DFT results

We ran r²SCAN on SnTiC₂ (#166) (lattice parameters set to SnTiN₂ values) and found that its DOS within ~0.2 eV of EF is 0.429 states/eV per atom and its mean carrier speed at the Fermi energy is 4.947 10⁵ m/s.